Simulation summary

compound & space group & theory & m$_h$* (harmonic average over directions) [mₑ] \\
\hline
AlInO$_3$ & R3c, rhombohedral & r2SCAN+D3(BJ) & 2.699 \\